Calculated properties

[r²SCAN+SOC] AuSnBi2 in Pmmn (remark: doubtful: it includes the strain energy of another functional's geometry): ΔEf = 0.0 eV per atom
[r²SCAN+SOC] V₂Ta₃Nb₂C₇ in R3m, #160: density of states within about 0.4 eV of the Fermi energy = 0.383 states/eV per atom
[r²SCAN] Gd3Ag3Si2Ge in P-62m: ΔEf = -0.6 eV per atom
[r²SCAN+rVV10] LiLa₂SbO₆ in P2₁/c, #14, neutral vacant La site (Va_La), 40-atom simulation cell, with respect to the elemental phases: formation enthalpy = 14.3 eV
[HSE12s] Zr₅TiN₆ in C2/m, #12, neutral vacant Zr site (Va_Zr) (site 2 of 3), 36 atoms per supercell: density of states within about 0.4 eV of the Fermi energy = 0.270 states/eV per atom
[r²SCAN] wurtz-stannite Cu₂CdSiSe₄, Nb replacing Cd (Nb_Cd), 1-in-4 replacement: substitutional energy = 2.0 eV
[LDA] Ag₅PO₄Te in P4/nmm, #129, Si replacing P (Si_P), 1-in-4 replacement: calculated widest band gap in the vicinity of the Fermi level = 0.315 eV, calculated ε(lowest unoccupied) − ε(highest occupied) = 0.000 eV
[r²SCAN+SOC] Ti₅Sn₃ in P6₃/mcm, #193, La replacing Ti (La_Ti) (15-fold site), 1-in-20 replacement: density of states within about 0.4 eV of the Fermi energy = 0.845 states/eV per atom
[r²SCAN] Hf₄ZrC₂N₃(100) slab in C2/m, #12, 18.6 Å thick film: E_vac − EF = 3.8 eV
[LDA+U] Cu₂Te₂O₅Cl₂ in P4̄, #81, S replacing Cl (S_Cl), doped with 25% sulfur (remark: not the ground state): total spin moment ms of the cell = 3 μ_B, largest local magnetic moment (spin contribution) = 0.629 μ_B
[MACE-MPA-0 (machine-learned potential)] GaAl₂C(101̄0) slab in P6₃/mmc, #194, 5.3 Å thick film: γ_surf = 1.0 J/m^2
[PET-OMat-S (machine-learned potential)] VCoNi₃Si₇ in Amm2, #38, As replacing Si (As_Si) (site 3 of 5), 1-in-14 replacement: substitutional energy = 0.8 eV
[HSE12] Li₂TlAsI₆, (112̄0) thin film, film thickness ~11 Å, plane indexed on the ordered lattice, Cl replacing the outermost I atoms (remark: doubtful: a label or description may not fit the structure that was computed): calculated lowest direct band-gap energy E_dir = 2.680 eV
[HSE06] Mg₂CdN₂(110) slab in I4/mmm, #139, 4.4 Å thick film: VBM depth below vacuum = 4.7 eV
[HSE06] Ca₉In₄N in P1̄, #2: density of states within about 0.4 eV of the Fermi energy = 0.546 states/eV per atom
[r²SCAN] FeAsSe in P21/c, (100) surface, 10.7 Å film: VBM depth below vacuum = 5.1 eV
[GAM] Hf₃TiBi₂P₂(112̄0) slab in P3m1, #156, 9.4 Å thick film: density of states within about 0.2 eV of the Fermi energy = 0.531 states/eV per atom
[optB88-vdW] NaLi₅O₆ in R32, #155: ΔEf = -1.5 eV per atom
[HSE06] ordered GaP₀.₂Sb₀.₈(100) slab in Imm2, #44, 6.3 Å thick film: calculated band gap Eg = 0.6 eV
[PBEsol] MgZr₂Ti in P4/mmm, #123: wavenumber of the lowest-lying optical phonon at the Brillouin zone centre (negative if imaginary) = 111.1 cm-1
[r²SCAN+D3(BJ)] BaLaPt8B2 in P6/mmm, neutral C interstitial, 36-atom cell: density of states within about 0.4 eV of the Fermi energy = 0.355 states/eV per atom
[PBEsol] L12 MnNi₃, vanadium replacing Ni, 1-in-24 replacement (remark: doubtful): substitutional energy = -0.3 eV
[MS-PBEl] TiNi5 in Cmmm, (010) surface, 21.1 Å film (remark: doubtful: it includes the strain energy of another functional's geometry): γ_surf = 2.3 J/m^2
[r²SCAN] IrSn in P3̄m1, #164, Pb replacing Ir (Pb_Ir), 1-in-18 replacement (remark: doubtful): substitutional energy = 1.9 eV